DFT results

## low-density a-InGaZnO4 model with ρ = 4.75 g·cm⁻³, O vacancy holding one H (charge 0; as H on metal; the missing O was bonded to 2 In, 1 Ga and 1 Zn; nearest metals Zn at 2.0 Å, Ga at 2.2 Å, In at 2.6 Å, In at 2.9 Å and Ga at 3.2 Å)
LAK on r²SCAN geometries results
remark: not checked against measurements; a learned potential made the glass; this form is never the stable one in HSE06
standard deviation of the complete electron paramagnetic resonance line shape from hyperfine coupling to indium, gallium and hydrogen nuclei: 727.8 mT
standard deviation of the full EPR spectrum due to In, Ga and H hyperfine splittings excluding the largest-contributing nucleus: 31.8 mT
unpaired-spin participation ratio relative to the cell size (about 170 atoms): 0.023